Computed values

Formula  Symmetry  Theory  Remark  Heat of formation [eV atom⁻¹]
In3As2Sb  Cmc21  LDA  doubtful: it includes the strain energy of another functional's geometry  -0.1